Simulation summary

DFT-r2SCAN run on (311) Zr₂Ir₆B surface in Fm-3m finished: work function = 4.6 eV
DFT-r2SCAN run on Co₅Zn₂GaSi₂ in P4mm finished: bulk modulus = 195 GPa